Simulation summary

[LDA] tetragonal PdAu₂(001) slab (space group I4/mmm), 17.8 Å film: density of states within about 0.2 eV of the Fermi energy = 0.408 states/eV per atom